compound; space group; system; functional; remark; result
tetragonal Nb-Ru-Co-Al compound NbRu5CoAl5; I-4m2, #119; -; rev-vdW-DF2; -; near-Fermi-level density of states (DOS, window half-width ≈ 0.4 eV) 0.588 states/eV per atom
monoclinic Al6Te7Se; Pm, #6; under an applied pressure of 2 GPa; vdW-DF-cx; doubtful: the average over energy may be far from the value at the Fermi level itself, and can even change the other way; near-Fermi-level density of states (DOS, window half-width ≈ 0.4 eV) 0.195 states/eV per atom
Ta3Si5C8; P3m1; -; LDA; -; near-Fermi-level density of states (DOS, window half-width ≈ 0.4 eV) 0.321 states/eV per atom
Ni7Nb6 μ phase; -; -; HSE06; -; near-Fermi-level density of states (DOS, window half-width ≈ 0.4 eV) 0.817 states/eV per atom
monoclinic Cd-Pd-Sn-Pb compound Cd4Pd6SnPb; C2/m, #12; -; SOGGA11; -; near-Fermi-level density of states (DOS, window half-width ≈ 0.4 eV) 0.388 states/eV per atom
CaMg5ZnCu; C2/c; -; HSE12s; -; near-Fermi-level density of states (DOS, window half-width ≈ 0.4 eV) 0.399 states/eV per atom
hexagonal Sn2In3AlMn6Zr; P-6m2, #187; ↑↓↑↓ spin stacking of (10-11) planes; MS-PBEl; -; "near-Fermi-level density of states (DOS, window half-width ≈ 0.4 eV) 0.716 states/eV per atom; maximum local spin moment 2.846 Bohr magnetons"
hexagonal Nb3SnTe6 (niobium tin telluride); P6_322, #182; -; r2SCAN+rVV10; -; near-Fermi-level density of states (DOS, window half-width ≈ 0.4 eV) 0.469 states/eV per atom
orthorhombic Co-Al compound Co5Al6; Immm, #71; -; HSE06; -; near-Fermi-level density of states (DOS, window half-width ≈ 0.4 eV) 0.251 states/eV per atom
cubic Sc-Cu-Zn compound ScCu2Zn; Fm-3m, #225; -; LDA (VWN); -; near-Fermi-level density of states (DOS, window half-width ≈ 0.4 eV) 0.561 states/eV per atom
triclinic Mn-Fe-Au-Pd compound MnFeAu4Pd3; P1, #1; -; r2SCAN; -; "near-Fermi-level density of states (DOS, window half-width ≈ 0.4 eV) 0.479 states/eV per atom; electron spin polarization in an energy window around EF -39.37 %; maximum local spin moment 4.317 Bohr magnetons"
orthorhombic TaNb2Si6 (tantalum niobium silicide); I2_12_12_1, #24; I212121-ordered, unlike-pair fraction 33%; MVS; -; near-Fermi-level density of states (DOS, window half-width ≈ 0.4 eV) 0.277 states/eV per atom
WTi3O8; Immm; -; OFR2; doubtful: the average over energy may be far from the value at the Fermi level itself, and can even change the other way; near-Fermi-level density of states (DOS, window half-width ≈ 0.4 eV) 0.454 states/eV per atom
Mg3HfTi2Ag6; Cmmm; +2% uniaxial strain along [100], other dimensions held; PBEsol; -; "near-Fermi-level density of states (DOS, window half-width ≈ 0.4 eV) 0.713 states/eV per atom; electron spin polarization in an energy window around EF 6.49 %; maximum local spin moment 0.831 Bohr magnetons; ΔE vs. the undeformed cell 2.557 meV/atom; uniaxial stress σ (positive in tension) 2.457 GPa"
orthorhombic CsUAuS3 (cesium uranium gold sulfide); Cmcm, #63; -; PBEsol+SOC; -; "near-Fermi-level density of states (DOS, window half-width ≈ 0.4 eV) 0.875 states/eV per atom; maximum local spin moment 1.651 Bohr magnetons; maximum magnitude of the site-projected orbital moment 2.409 Bohr magnetons"
orthorhombic Ca2SiTe4; Cmmm, #65; -; PBEsol; -; near-Fermi-level density of states (DOS, window half-width ≈ 0.4 eV) 0.311 states/eV per atom
rhombohedral Ge3Bi2S6; R3m, #160; under an applied pressure of 0.5 GPa; rev-vdW-DF2; -; near-Fermi-level density of states (DOS, window half-width ≈ 0.4 eV) 0.226 states/eV per atom
orthorhombic PtLa4SeS2; Imma, #74; Imma-ordered, unlike-pair fraction 62%; r2SCAN; -; "near-Fermi-level density of states (DOS, window half-width ≈ 0.4 eV) 0.657 states/eV per atom; energy per atom referenced to the P2/m atomic arrangement 7.320 meV/atom"
MgWSe4; P2/c; -; LDA; -; near-Fermi-level density of states (DOS, window half-width ≈ 0.4 eV) 0.302 states/eV per atom
monoclinic Au-Cd compound Au8Cd3; C2/m, #12; -; optB86b-vdW; -; near-Fermi-level density of states (DOS, window half-width ≈ 0.4 eV) 0.287 states/eV per atom
orthorhombic Zr-Cu-Ga compound Zr2Cu3Ga; Fmmm, #69; same cell size and shape as Zr2Zn3Ga; PBEsol; -; near-Fermi-level density of states (DOS, window half-width ≈ 0.4 eV) 0.847 states/eV per atom
cubic Ag3AsO4; P-43n, #218; -2% isotropic strain within the (001) plane; r2SCAN-L; -; near-Fermi-level density of states (DOS, window half-width ≈ 0.4 eV) 0.277 states/eV per atom
monoclinic Ta-V-Rh-Ni compound TaV2Rh3Ni6; C2/m, #12; +1.5% isotropic strain within the (100) plane; r2SCAN; -; "near-Fermi-level density of states (DOS, window half-width ≈ 0.4 eV) 0.885 states/eV per atom; ΔE vs. the undeformed cell 8.042 meV/atom; avg. in-plane stress (+ = tension) 6.740 GPa"
tetragonal Zr-Ni-Ru-Ga compound Zr8NiRuGa2; P422, #89; -; PBEsol; doubtful: the average over energy may be far from the value at the Fermi level itself, and can even change the other way; near-Fermi-level density of states (DOS, window half-width ≈ 0.4 eV) 1.199 states/eV per atom